Within PET-OMat-S (machine-learned potential), hexagonal Zn₃B₂Ge₃C₂ (No. 187) is found to have an elastic constant C44 of 29.59 GPa, a Poisson's ratio (Hill average) of 0.324, a longitudinal speed of sound in a polycrystal of 5.191 km/s, a transverse speed of sound in a polycrystal of 2.647 km/s and an elastic Debye temperature of 372.9 K.